## Tb2MgPd (#225)
r²SCAN results
mean atomic volume: 23.9 Å^3/atom

## Li2LaCu2Si2 (#166)
r²SCAN results
ρph(300 K) along the most conductive axis: 12.01 micro-ohm cm
maximum-to-minimum directional resistivity ratio: 5.71
phonon-limited resistivity at 77 K from the Ziman formula (r2SCAN): 2.23 micro-ohm cm
phonon-limited (1/ρ)(dρ/dT) at T = 300 K from r2SCAN: 0.38 % per K
Drude relaxation time at 300 K (r2SCAN): 16.6 fs
plasma energy ħω_p (r2SCAN): 4.22 eV

## Na3AlF6 (P-31m), no spin
r2SCAN+rVV10 results
mass density: 2.33 g/cm^3
crystal binding energy relative to isolated atoms: 4.61 eV per atom
measured: Na3AlF6 (cryolite, P21/c): density = 2900 kg/m³ (298 K)

## TeSeO4 (Cmc21)
G₀W₀@r2SCAN (with r2SCAN's spin-orbit coupling added) results
calculated lowest direct G₀W₀ quasiparticle gap including SOC: 5.07 eV
calculated energy of the minimum direct gap above Eg in G₀W₀ with SO coupling: 0.40 eV